TaI_ads + H_ads -> Ta_ads + HI_ads on TaSi<sub>2</sub>(10-12) (Si-terminated) by rev-vdW-DF2 => TS Ta···I distance (bond cleavage) 4.62 Å, d<sub>TS</sub>(I-H), forming bond 1.67 Å, transition-state imaginary-mode wavenumber with immobile slab atoms, sign dropped 12 1/cm, net Bader charge of the adsorbate at the transition state 0.55 e, ZPE correction to the forward barrier -0.05 eV
the reaction Ta(HI)(NH)I4* → Ta(NH)I4* + HI* on N-terminated ε-TaN(10-11) by rev-vdW-DF2 (remark: a reactant or product has no intact minimum; further bonds break past the saddle) => TS Ta···I distance (bond cleavage) 3.13 Å, transition-state imaginary-mode wavenumber with immobile slab atoms, sign dropped 24 1/cm, net Bader charge of the adsorbate at the transition state -1.14 e
surface reaction TaI(ads) → Ta(ads) + I(ads) on Al-terminated Al<sub>3</sub>Ta(110) by rev-vdW-DF2 => TS Ta···I distance (bond cleavage) 5.01 Å, transition-state imaginary-mode wavenumber with immobile slab atoms, sign dropped 17 1/cm, net Bader charge of the adsorbate at the transition state -1.11 e, ZPE correction to the forward barrier -0.01 eV